Simulation summary

an isolated Ru adatom on strained Rh(111) (in-plane ε_xx = ε_yy = −3%) was studied in transition-state theory on PBEsol (remark: not checked against measurements; only a scale, as the barrier is under 3 kT), where its k_hop per path along the easiest direction (T = 400 °C) equals 1.9e+11 s⁻¹.

an individual Ni atom on the (111) surface of Ir was studied in transition-state theory on PBEsol with r²SCAN+rVV10's prefactor (remark: the same calculation in r2SCAN+rVV10 missed its lab check on barriers; functionals disagree on its spin), where its k_hop per path along the easiest direction (T = 25 °C) equals 5e+08 s⁻¹, its k_hop per path along the easiest direction (T = 100 °C) equals 2.9e+09 s⁻¹, its k_hop per path along the easiest direction (T = 250 °C) equals 2.1e+10 s⁻¹ and its k_hop per path along the easiest direction (T = 400 °C) equals 6.3e+10 s⁻¹.

a lone Ru adatom on the Mo-alloyed W(110) surface, with Mo in 25% of top-layer sites was studied in transition-state theory on r²SCAN+rVV10 (remark: not checked against measurements; the added element's arrangement is assumed), where its k_hop per path along the easiest direction (T = 25 °C) equals 2.2e-05 s⁻¹, its k_hop per path along the easiest direction (T = 100 °C) equals 0.058 s⁻¹, its k_hop per path along the easiest direction (T = 250 °C) equals 440 s⁻¹ and its k_hop per path along the easiest direction (T = 400 °C) equals 63000 s⁻¹.

Within transition-state theory on PBEsol with r²SCAN+rVV10's prefactor, an individual Al atom on the (100) surface of Cu (remark: the same calculation in r2SCAN+rVV10 missed its lab check on barriers) is found to have a k_hop per path along the easiest direction (T = 25 °C) of 3300 s⁻¹, a k_hop per path along the easiest direction (T = 100 °C) of 240000 s⁻¹, a k_hop per path along the easiest direction (T = 250 °C) of 3.3e+07 s⁻¹ and a k_hop per path along the easiest direction (T = 400 °C) of 4.9e+08 s⁻¹.